Computed values

According to rev-vdW-DF2//r2SCAN+rVV10, (2,4-dimethylpentadienyl)(ethylcyclopentadienyl)ruthenium adsorbed on amorphous SiO2 with 4.1 F per nm² (undissociated, 0.69 molecules/nm²) (remark: not checked against measurements; one small patch, and a learned potential made the glass; the surface is metastable, as it has a lower form) has an electronic adsorption energy ΔE_ads, exothermic negative of -0.64 eV.